First-principles data

Task: estimate the PBEsol result for BaSnO2S (space group P4/mmm, #123) (at 8 GPa).
Answer: volumetric change -6.748 %

Task: estimate the r2SCAN result for YNbO4 (space group P-4m2) (at 5 GPa).
Answer: volumetric change -2.599 %

Q: What does r2SCAN+D3(BJ) give for InB2N2Sb (space group P3m1, #156) (at 1.5 GPa)?
A: The volumetric change is -1.191 %.

Task: estimate the PBE result for ordered Na0.5Li0.5AsF6 (space group R-3m, #166) (at 6 GPa).
Answer: volumetric change -13.21 %

Task: estimate the PBE result for gamma TiAl (at 1.5 GPa).
Answer: volumetric change -1.275 %

Q: What does PBEsol give for TlPbI2Br (space group P4/mmm, #123) (at 3 GPa)?
A: The volumetric change is -11.04 %.

Task: estimate the PBEsol result for ordered Mg0.5Zn0.5O (space group P3m1, #156) (at 8 GPa).
Answer: volumetric change -5.307 %

Task: estimate the PBEsol result for LiBiSn2O6 (space group R3, #146) (at 8 GPa).
Answer: volumetric change -5.760 %